Computed values

Crystal; Space group; System; Functional; Remark; Result
Cl loss from adsorbed SiH2Cl2 to give SiH2Cl* and Cl* on the Co/Si termination of CoSi(100) after preadsorption of 3.4 CO/nm²; -; 1.17 nm² cell; harmonic transition-state theory on rev-vdW-DF2; "this method missed its lab check on clean surfaces' barriers; the barrier may be too high, as the path starts above the reactants' lowest state"; "200 °C forward rate constant, log10(k/s⁻¹) 5.9; 300 °C forward rate constant, log10(k/s⁻¹) 7.1; 400 °C forward rate constant, log10(k/s⁻¹) 8.0; lg(k_rev/s⁻¹) at 300 °C, site-normalised, unit coverages 4.9; log10 γ (reaction probability per gas-phase collision with the surface, no blocking by the layer, 300 °C) 0.0"
Pt(001)/P4mm-BaTiO3(001)/Pt(001) junction in short circuit; -; 17 cation planes thick, ending in TiO2, fcc Pt strained to fit the film, abrupt single-domain model, with Hf in place of all the outermost cations at its top interface, polarized toward the top interface; PBEsol with a finer k-mesh on r2SCAN+rVV10 geometries; "the same calculation in HSE06 missed its lab check; a band edge may be pinned at the Fermi level"; "E_C − E_F at the interface that the polarisation points away from 0.24 eV; n-type SBH (polarization into the interface) 0.44 eV; hole injection barrier at the electrode from which the polarization points away 1.59 eV; Φ_p (P pointing toward the interface) 1.39 eV"
diamond cubic Si; #227; Ge-Li pair (Ge_Si–Li_i), charge +1, C3v symmetry, atom: the defect's Li, with 1 Ge and 9 Si as neighbours; HSE06 at r2SCAN's lattice; -; Einstein frequency along the stiffest axis (all other atoms fixed, 64-site supercell, single k-point) 398 cm^-1
m-ZrO2; -; Cl-Sc pair (Cl_O–Sc_Zr), charge -1, spin 1/2, on the O site with 3 Zr at a mean 2.09 Å, about C1 symmetry, nucleus: Zr with 7 O at 2.05 to 2.30 Å, 5.6 Å from the atom with the most spin; DD-PBE0 on HSE06 geometries; not checked against measurements; quadrupolar coupling constant of ⁹¹Zr -25.7 MHz
the aqueous cleavage of the Si-N bond of Si(NH2)2-NH in the ring Si(NH2)2NH(SiH2NH)3 (a cluster model of silicon nitride) by HF2⁻; -; 3 further explicit waters, etchant at 1 mol/L, associative path; PBE0-D3(BJ)/SMD//B3LYP-D4; this method missed its lab check; "free energy of the pre-reaction complex with respect to the isolated reactants at 25 °C 13.2 kJ mol⁻¹; relative Gibbs energy of TS1 (Si-F formation, 25 °C, separated reactants taken as zero) 42.8 kJ mol⁻¹; G(first intermediate, adduct) − G(separated reactants) at 25 °C -16.3 kJ mol⁻¹; G(TS2, 2 H transfers) − G(separated reactants) at 25 °C 39.1 kJ mol⁻¹; Gibbs free energy change from the separated reactants to the second intermediate, an adduct, at 25 °C 23.5 kJ mol⁻¹; free energy at 25 °C of the third activated complex (cleavage of the Si-N bond) with the separated reactants taken as zero 31.4 kJ mol⁻¹"
ordered Mg0.5Zn0.5Se; #115; Ru-on-Mg substitution, an ordered alloy; G0W0 from r2SCAN + r2SCAN+rVV10 relaxation energies; "less sure for a partly filled d or f shell; the host's gap may be too narrow; not converged with the cell's size; not checked against measurements"; (1+/2+) double donor level above the valence band 1.00 eV
hexagonal BN; -; C-vacancy pair (C_B–V_N), at the measured lattice, charge 0, Cs symmetry, atom: the defect's C, with 2 N as neighbours; r²SCAN; -; "Einstein wavenumber ν̃_E in the stiffest direction with the remaining atoms held fixed 968 cm^-1; Einstein-oscillator wavenumber ν̃_E for one atom vibrating along its second-stiffest axis in an otherwise rigid lattice 867 cm^-1; lowest principal Einstein frequency of the atom with the rest of the lattice held fixed 501 cm^-1"
amorphous indium gallium zinc oxide with an atomic ratio of In:Ga:Zn = 2:1:3; -; "O atom (bonded to 2 In and 2 Zn; 3.07 Å from the defect) at an O vacancy with one H 3.7 Å away (charge +1; as H on metal; the missing O was bonded to 3 In and 2 Zn; the metals nearest to the vacant site are Zn at 2.2 Å, In at 2.2 Å, In at 2.3 Å, In at 2.5 Å and Zn at 2.5 Å)"; HSE06 on r2SCAN geometries; "such values missed their lab check; a learned potential made the glass"; electric quadrupole coupling constant C_Q of the O-17 nucleus -2.70 MHz
gas-phase conversion of Hf(NH2)2Cl2 to Hf(NH2)3Cl via protonolysis by NH3 with release of HCl; -; -; PW6B95-D3(BJ)//ωB97X-D3(BJ); the same calculation in ωB97M-V missed its lab check on transition metals' reaction enthalpies; enthalpy of reaction at 298 K 95.8 kJ mol⁻¹
amorphous In-Ga-Zn oxide (In:Ga:Zn = 2:3:1); -; "O atom (bonded to 1 In, 2 Ga and 1 Zn; 3.04 Å from the defect) at an O vacancy holding one H (charge +1; as H on metal; the missing O was bonded to 1 In, 1 Ga and 2 Zn; nearest metals Zn at 1.9 Å, Zn at 2.0 Å, Ga at 2.1 Å, In at 2.4 Å and In at 3.3 Å)"; LAK on r2SCAN geometries; "such values missed their lab check; a learned potential made the glass"; electric quadrupole coupling constant C_Q of the O-17 nucleus 2.51 MHz
wurtzite BeO; #186; B-on-Be substitution, net spin 0 μB at charge +1 and 1 μB at charge 0; DD-r2SCAN; "one charge is never the lowest (negative U); one vibration describes it poorly; from an extrapolated curve; such values missed their lab check"; dimensionless Huang–Rhys coupling constant S for the defect relaxing in charge state 0 from its charge +1 geometry 51
Sn–O bond scission in aqueous Sn(OH)3-OSn(OH)3, a molecular model of SnO2, by H2O with the aid of NH3; -; 3 further explicit waters, etchant at 1 mol/L, hydrolysis; r2SCAN-D4/SMD//B3LYP-D4; "this method missed its lab check; the change with temperature is unreliable; the metal has fewer neighbors than in many solids, so may react far more easily than its film; the metal may hold too few waters; ωB97M-V's barriers on metals are below measured ones; forms with a further bridge, which can be much lower, were left out"; per-bond log10 TST rate (rate in s⁻¹) for 1 M etchant at T = 80 °C 5.7
monolayer of NbOBr2 isostructural with NbOI2; -; at -1% biaxial strain, in a form with no polar shift, on the polar form's lattice; GGA-PBEsol; not checked against measurements; relative energy vs. the polar state 1.31 meV per 8-atom cell
argon at the coincidence-lattice interface of molybdenum (110) with the aluminum-terminated (0001) face of α-phase Al2O3; -; one solute atom per 0.77 nm², matched at 11:4 surface cells, rotated by 7.1°, Al2O3 strained by 2.4% and -3.9%; GGA-PBEsol; "the same calculation in r2SCAN missed its lab check; an idealized interface, with no sites tried inside the Al2O3; the cell's two interfaces act on each other across the thin layer; a lower, rearranged form isn't counted"; Rice-Wang change in work of separation per solute atom, solute on the Mo fracture surface (negative if embrittling) -4.36 eV
amorphous In-Zn-O with In:Zn = 1:3; -; "In atom (bonded to 5 O; to 6 O without the defect; 3.61 Å from the defect) at an O vacancy with one H 3.5 Å away (charge -1; as H on metal; the missing O was bonded to 1 In and 3 Zn; the metals nearest to the vacant site are Zn at 1.5 Å, Zn at 2.0 Å, Zn at 2.1 Å, In at 2.1 Å and In at 3.5 Å)"; HSE06 on r2SCAN geometries; "such values missed their lab check, which had only other elements; a learned potential made the glass; it may ionize in a larger cell; metals trap two of the electrons, and in HSE06 such forms are almost never as stable as charge +1"; ¹¹⁵In NQCC (C_Q) 302 MHz
tetragonal SrTiO3; #140; Cu-on-Ti substitution, net spin 2 μB at charge -1 and 1 μB at charge -2; HISS; "depends on the cell's size; may include a distortion of the host itself; this method missed its lab check"; "(2−/1−) double acceptor level above the valence band 1.39 eV; (2−/1−) double acceptor level below the conduction band 2.66 eV"
the second transition state in the aqueous cleavage of the Si-N bond of Si(NHSiH3)3-NH2 (a cluster model of silicon nitride) by NH2O⁻; -; "3 further explicit waters, etchant at 1 mol/L, associative path; at this point: H transfer"; B3LYP-D4/C-PCM; -; magnitude of the imaginary wavenumber 625 cm^-1
fluorinated α-Al2O3(0001) with 15.3 F/nm²; -; ligand transfer F* + Al(C2H5)3 → C2H5* + AlF(C2H5)2, which hands C2H5 to a top Al atom (originally bonded to 3 O and 3 F), 1.37 nm² cell; RPBE//r2SCAN+rVV10; "r2SCAN+rVV10 missed its lab check on barriers; a surface atom is also pulled from its site"; "reaction barrier with respect to the adsorbed reactant 1.85 eV; energy of the transition state relative to the isolated reactants 2.23 eV; barrier for the reverse step, starting from the adsorbed products 1.50 eV"
Al(C2H5)2(acac) adsorbed on Al/Cu-terminated η2-CuAl(001) (axes b < c < a); -; acac: acetylacetonate; rev-vdW-DF2; -; "smallest bond length between C of the adsorbate and Al of the surface 2.13 Å; smallest bond length between O of the adsorbate and Al of the surface 1.87 Å; longest Al-C bond length in the adsorbate 2.00 Å; maximum C–C bond distance in the adsorbate 1.54 Å; r(Al–O) within the adsorbate 1.88 Å; longest C-O bond length in the adsorbate 1.50 Å"
gas-phase reaction (C5H5)Ta(CO)4 + N2H4 → Ta(NH2NH)(CO)4 + C5H6; -; -; transition-state theory with Eckart tunneling on PBE0-D3(BJ)//ωB97X-D3(BJ); the same calculation in ωB97M-V missed its lab check on rates; "log10 of the high-pressure-limit rate constant (cm³ molecule⁻¹ s⁻¹) at 100 °C -31.5; log10 of the high-pressure-limit rate constant (cm³ molecule⁻¹ s⁻¹) at 200 °C -28.1; log10 of the high-pressure-limit rate constant (cm³ molecule⁻¹ s⁻¹) at 300 °C -25.8; log10 of the high-pressure-limit rate constant (cm³ molecule⁻¹ s⁻¹) at 400 °C -24.1"
the gas-phase ion-pair formation e⁻ + TiCl3(hmds) → TiCl2(hmds)⁺ (rearranged) + Cl⁻ + e⁻; -; hmds: bis(trimethylsilyl)amido; ωB97M-V//ωB97X-D3(BJ); not checked against measurements; minimum energy thermochemically required for the reaction at 0 K 6.93 eV
wurtzite AlN; -; C-vacancy pair (C_N–V_Al), net spin 1 μB at charge +1 and 0 μB at charge 0, in a metastable form at charge +1; HISS; "it has rearranged away from the named sites; one charge is never the lowest (negative U); the same atoms are lower as another defect; such values missed their lab check"; "energy released on relaxing charge state +1 from the equilibrium geometry of charge state 0 to its own 0.97 eV; dimensionless Huang–Rhys coupling constant S for the defect relaxing in charge state +1 from its charge 0 geometry 19; effective phonon frequency ħΩ for charge state +1 in the +1/0 configuration coordinate diagram 45 meV; energy released on relaxing charge state 0 from the equilibrium geometry of charge state +1 to its own 1.11 eV; dimensionless Huang–Rhys coupling constant S for the defect relaxing in charge state 0 from its charge +1 geometry 20; effective phonon frequency ħΩ for charge state 0 in the +1/0 configuration coordinate diagram 50 meV"
clean niobium (110) surface; -; ordered monolayer of the thiol C8H18S (R-SH → RS* + ½ H2, R = octyl), 5.21 molecules per nm², 2 per cell; rev-vdW-DF2; this kind of calculation missed its lab check; ML thickness (top atom of uncoated substrate to top atom of film, leaving out H) 11.1 Å
zincblende ZnTe; -; P-on-Te substitution, charge -1, no free-carrier scattering, 1e20 defects/cm³; r2SCAN + T-matrix and Boltzmann transport; this method missed its lab check on dopants that give free carriers; "mean inverse phonon lifetime at 0.5 THz from the defect mass difference alone 0.048 ns⁻¹; mean inverse phonon lifetime at 1 THz from the defect mass difference alone 0.87 ns⁻¹; mean inverse phonon lifetime at 1.5 THz from the defect mass difference alone 6.8 ns⁻¹; mean inverse phonon lifetime at 2 THz from the defect mass difference alone 25 ns⁻¹"
CH3CH2I* → CH2CH2I* + H* on Cp-precovered Mo(110) (2.3 Cp/nm²); -; 1.75 nm² cell; harmonic transition-state theory on rev-vdW-DF2; "this method missed its lab check on clean surfaces' barriers; the saddle is mainly another motion than the bond's breaking; further bonds break past the saddle"; "200 °C forward rate constant, log10(k/s⁻¹) 11.9; 300 °C forward rate constant, log10(k/s⁻¹) 12.0; 400 °C forward rate constant, log10(k/s⁻¹) 12.1"
bare GaN(10-10) surface; -; "surface N atom (bonded to 3 Ga, and to F of the adsorbate; 0.1 Å below the adsorbate-free surface's top heavy atom) beside reacted SF6 (split into F3S (on N), F (on N) and 2 × F (on Ga)), coverage 1.01 per nm²"; PBEsol ΔSCF on r2SCAN+rVV10 geometries; "its lab check passed, but had no case like this; other products may be lower; less sure, as electrons probably drifted into a level that the hole pulls down"; "N 1s BE (vs. E_vac of the adsorbate-free surface, one-point calibration to experiment) 404.56 eV; N 1s binding energy shift relative to the substrate peak 2.48 eV"
hydroxylated m-HfO2(001) surface at a bridging OH coverage of 7.6 nm⁻²; -; "band of the antisymmetric Hf-O stretch of O bonded to three Hf (the 2nd highest in wavenumber of 3 such; one mode per cell) at the reacting site after the step O-H* + O-HfCl3* → (O)2HfCl2* + HCl (earlier: HfCl4 binds at O-H and loses Cl as HCl; one surface proton had also moved), 1.1 nm² cell"; rev-vdW-DF2; the product may have lower forms; mean bond length ⟨r⟩ of the stretching bonds 2.051 Å
amorphous indium gallium zinc oxide with an atomic ratio of In:Ga:Zn = 1:1:4; -; "O atom (neighbours Zn at 1.93 Å (which has 3 O), Zn at 1.96 Å (4 O), Zn at 1.97 Å (4 O), Zn at 2.13 Å (5 O); 2.8 Å from the defect) at an O vacancy holding two H (charge 0; as two H on metals; the missing O was bonded to 1 In, 1 Ga and 2 Zn; nearest metals Ga at 1.8 Å, Zn at 2.1 Å, In at 2.4 Å, Zn at 2.6 Å and Ga at 3.3 Å)"; LAK on r2SCAN geometries; "such values missed their lab check; a learned potential made the glass"; "electric quadrupole coupling constant C_Q of the O-17 nucleus 2.70 MHz; EFG asymmetry parameter η 0.43"
Dy2O3; #206; Ag-on-Dy substitution, on the 8a site with 6 O neighbours at a mean 2.28 Å; HSE; -; FWHM at room temperature of the luminescence from electron capture by a centre of charge -1 0.70 eV
Ti2N; #136; V_N–Ar complex, Ar next to 6 Ti, including the vacancy's formation, Ar taken from Ar gas, removed N referred to the pure element; r²SCAN; not checked against measurements; "E_sol (no ZPE) 11.47 eV; ZPE-corrected solution energy 11.52 eV"
the reaction MoI4* + Si* → MoI3* + SiI* on Si-terminated Mo3Si(110) precovered with 8.9 Si per nm²; -; 1.35 nm² cell; rev-vdW-DF2; -; "Mo-I bond length in the transition state (breaking bond) 3.49 Å; iodine-silicon distance in the activated complex (bond being formed) 2.77 Å; magnitude of the imaginary frequency at the transition state in the rigid-slab approximation 50 cm^-1; transition-state net Bader charge of the adsorbate -0.40 e; ZPVE correction to the forward barrier height -0.01 eV"
HfB2; P6/mmm; cleavage on the (0001) plane, AlB2-type structure, cut between atomic planes 1.74 Å apart, with B outermost on one side and Hf on the other; r²SCAN; r2SCAN probably overstates the clean faces' magnetism; "unrelaxed separation energy at an opening displacement of 1.05 Å 4.356 J/m²; unrelaxed separation energy at an opening displacement of 1.4 Å 5.759 J/m²; unrelaxed separation energy at an opening displacement of 1.9 Å 7.128 J/m²; unrelaxed separation energy at an opening displacement of 2.6 Å 8.006 J/m²; unrelaxed separation energy at an opening displacement of 3.6 Å 8.359 J/m²; ideal work of separation (rigid, fully separated) 8.477 J/m²"